Simulation summary

With DFT-PBEsol, we obtain for AgInSn2 (P-6m2) a calculated bandgap of 0.0 eV.
Calculations on the strontium titanium tin oxide SrTi2SnO6 (#123) with DFT-PBE yield a calculated bandgap of 1.5 eV.
With GW (G0W0 from PBE), we obtain for 2H-MoTe2 (P63/mmc) (+2% biaxial strain in the (0001) plane, other dimensions held) a calculated bandgap of 0.9 eV. In the lab, unstrained MoTe2 (P63/mmc) shows a band gap of 1.0 eV (single crystal, resistivity versus temperature).
Calculations on In2GaAl5N8 (P3m1) (-1.6% biaxial strain in the (0001) plane) with HSE06@PBE yield a calculated bandgap of 1.9 eV.